Simulation summary

C_Si near the 4H-SiC(1-100)/SiO2 interface, 0.3 Å into the amorphous SiO2 from interface 1, at a site bonded to 1 C + 3 O | HISS (remark: one site in one model; one charge is only metastable; the same calculation in HSE06 missed its lab check) | (+2/+1) charge transition level above the VBM of 4H-SiC: -0.41 eV | (+2/0) charge transition level above the VBM of 4H-SiC: -0.32 eV | (+1/0) charge transition level above the VBM of 4H-SiC: -0.24 eV
Si on C's site near the interface of Al2O3 on 4H-SiC(0001), 3.2 Å into the 4H-SiC from interface 2, the C face, (000-1), of 4H-SiC against Al2O3, at a site bonded to 4 Si | TASK (remark: one site in one model; one charge is only metastable; the same calculation in HSE06 missed its lab check) | (+2/+1) charge transition level above the VBM of 4H-SiC: -0.34 eV